{"formula": "Cs4Se2Te3S", "sg": "P1", "xc": "r²SCAN", "E_form [eV/atom]": -0.9}
{"formula": "Ca3Zn2Si4", "sg": "C2/m", "xc": "PET-OMat-S (machine-learned potential)", "E_form [eV/atom]": -0.4}
{"formula": "AuCuIn4", "sg": "P4/mmm", "xc": "r2SCAN+D4", "E_form [eV/atom]": -0.2}
{"formula": "Ca2PdPtO6", "sg": "P312", "xc": "r²SCAN", "E_form [eV/atom]": -1.7}